DFT results

compound  symmetry  system  method  remark  result
orthorhombic SnSrO$_3$  Pnma  v$_\text{Sr}$ center  r2SCAN with HSE06 band edges  -  number of unpaired electrons (q = +2) 2; number of unpaired electrons (q = +1) 1; number of unpaired electrons (q = 0) 0.00; number of unpaired electrons (q = -1) 1; number of unpaired electrons (q = -2) 0.00
δ-UO$_3$  -  Li$_\text{i}$ center  r2SCAN with HSE06 band edges  The perfect crystal gains by a distortion that a defect or a carrier set off in another calculation, so it is probably unstable at 0 K, and these numbers are for the undistorted form  number of unpaired electrons (q = +1) 0.00; number of unpaired electrons (q = 0) 1
Mg$_3$Rb$_4$H$_{10}$  Cmce  Sr$_\text{Rb}$ center, site 8f at 0 0.04 0.36  r2SCAN with HSE06 band edges  further charges may be stable  number of unpaired electrons (q = +1) 0.00; number of unpaired electrons (q = 0) 1
hexagonal RbMgF3  P63/mmc  Al on Mg's site, site 4f at 1/3 2/3 0.65  r2SCAN with HSE06 band edges  further charges may be stable  number of unpaired electrons (q = +1) 0.00; number of unpaired electrons (q = 0) 1
R-Nb$_2$O$_5$  -  F$_\text{O}$ center, site 4i at 0.15 0 0.51  r2SCAN with HSE06 band edges  further charges may be stable  number of unpaired electrons (q = +1) 0.00; number of unpaired electrons (q = 0) 1
CsOH·3H$_2$O  P2$_1$/c  Ba$_\text{Cs}$ center  r2SCAN+rVV10 with HSE06 band edges  -  number of unpaired electrons (q = +1) 0.00; number of unpaired electrons (q = 0) 1
Sr$_2$PO$_3$N  Pnma  C$_\text{O}$ center, site 8d at 0.23 0.53 0.33  r2SCAN with HSE06 band edges  -  number of unpaired electrons (q = +2) 0.00; number of unpaired electrons (q = +1) 1; number of unpaired electrons (q = 0) 0.00; number of unpaired electrons (q = -1) 1; number of unpaired electrons (q = -2) 0.00
wurtz-kesterite ZnCu$_2$SiS$_4$  -  Cu$_\text{Zn}$ center  r2SCAN with HSE06 band edges  further charges may be stable  number of unpaired electrons (q = 0) 1; number of unpaired electrons (q = -1) 0.00
marcasite FeTe2  Pnnm  Te vacancy  r2SCAN with HSE06 band edges  further charges may be stable  number of unpaired electrons (q = -1) 3; number of unpaired electrons (q = -2) 2; number of unpaired electrons (q = -3) 3
SnCuEr$_3$S$_7$  P6$_3$  v$_\text{Sn}$ center  r2SCAN with HSE06 band edges  further charges may be stable  number of unpaired electrons (q = +2) 0.00; number of unpaired electrons (q = 0) 0.00; number of unpaired electrons (q = -2) 0.00; number of unpaired electrons (q = -3) 1; number of unpaired electrons (q = -4) 0.00
WSr$_3$O$_6$  P2$_1$/c  F$_\text{O}$ center, site 4e at 0.27 0.74 0.44  r2SCAN with HSE06 band edges  further charges may be stable  number of unpaired electrons (q = +1) 0.00; number of unpaired electrons (q = 0) 1
ordered BeSnAs$_{1.5}$P$_{0.5}$  C2  O$_\text{As}$ center, site 4c at 0.25 0.74 0.7  r2SCAN with HSE06 band edges  further charges may be stable  number of unpaired electrons (q = +1) 0.00; number of unpaired electrons (q = -1) 0.00; number of unpaired electrons (q = -2) 1
ordered Cu$_3$Ta$_{0.5}$Nb$_{0.5}$Se$_4$  F-43m  v$_\text{Se}$ center, site 16e at 0.62 0.62 0.62  r2SCAN with HSE06 band edges  -  number of unpaired electrons (q = +1) 1; number of unpaired electrons (q = 0) 0.00; number of unpaired electrons (q = -1) 1
Ag2B2SeS3  C2  Se on S's site, site 2b at 0 0.3 0.5  r2SCAN with HSE06 band edges  -  number of unpaired electrons (q = 0) 0.00; number of unpaired electrons (q = -1) 1
InSbO$_4$  P2$_1$/c  N$_\text{O}$ center, site 4e at 0.36 0.71 0.67  r2SCAN with HSE06 band edges  further charges may be stable  number of unpaired electrons (q = 0) 1; number of unpaired electrons (q = -1) 0.00
CuY$_3$GeS$_7$  P6$_3$  v$_\text{Ge}$ center  r2SCAN with HSE06 band edges  further charges may be stable  number of unpaired electrons (q = +2) 0.00; number of unpaired electrons (q = +1) 1; number of unpaired electrons (q = 0) 0.00; number of unpaired electrons (q = -2) 0.00; number of unpaired electrons (q = -4) 0.00
ordered ZnTe$_{0.75}$Se$_{0.25}$  P-43m  Eu$_\text{Zn}$ center  r2SCAN+rVV10 with HSE06 band edges  -  number of unpaired electrons (q = +1) 6; number of unpaired electrons (q = 0) 7
YF$_3$  P6$_3$/m  v$_\text{F}$ center  r2SCAN with HSE06 band edges  -  number of unpaired electrons (q = +1) 0.00; number of unpaired electrons (q = 0) 1; number of unpaired electrons (q = -1) 0.00
Ba2Sn3O8  C2/m  interstitial H  r2SCAN with HSE06 band edges  further charges may be stable  number of unpaired electrons (q = +1) 0.00; number of unpaired electrons (q = 0) 1
BiSrO$_2$Br  Cmcm  F$_\text{O}$ center  r2SCAN with HSE06 band edges  further charges may be stable  number of unpaired electrons (q = +1) 0.00; number of unpaired electrons (q = 0) 1; number of unpaired electrons (q = -1) 0.00
Pr$_2$(HPO$_3$)$_3$·H$_2$O  P2$_1$/c  v$_\text{H}$ center, site 4e at 0.14 0.75 0.33  r2SCAN with HSE06 band edges  -  number of unpaired electrons (q = +1) 0.00; number of unpaired electrons (q = 0) 1; number of unpaired electrons (q = -1) 0.00
In$_2$Se$_2$S  C2/m  Mg$_\text{In}$ center, site 4i at 0.34 0 -0.0  r2SCAN+rVV10 with HSE06 band edges  further charges may be stable; The perfect crystal gains by a distortion that a defect or a carrier set off in another calculation, so it is probably unstable at 0 K, and these numbers are for the undistorted form  number of unpaired electrons (q = +3) 0.00; number of unpaired electrons (q = 0) 1; number of unpaired electrons (q = -1) 0.00
Ga3AlN4  Cm  C on N's site, site 2a at 0.44 0 0.77  r2SCAN with HSE06 band edges  -  number of unpaired electrons (q = +1) 2; number of unpaired electrons (q = 0) 1; number of unpaired electrons (q = -1) 0.00
RuAsSe  P2$_1$  Br$_\text{Se}$ center, site 2a at 0.35 0.88 0.88  r2SCAN with HSE06 band edges  further charges may be stable  number of unpaired electrons (q = +1) 0.00; number of unpaired electrons (q = 0) 1